We ran DFT-r2SCAN on cubic BiRhS (110) in P213, cubic (S-terminated, with Rh beneath) and found that its mean of the two principal surface stresses (tension positive) is 0.8 N/m.